Task: estimate the HSE06 ΔSCF on r2SCAN geometries result for Ga on Zn's site next to a vacancy of In in InGaZnO4 (P2/m) (Ga and Zn ordered in rows, charge -2, on the In site with 6 O at 2.15 to 2.21 Å, atom: Ga with 5 O at 1.82 to 2.35 Å, part of the defect) (remark: such values missed their lab check, which had only other elements).
Answer: binding-energy shift of the Ga 2p photoemission peak from its position in the defect-free material -0.29 eV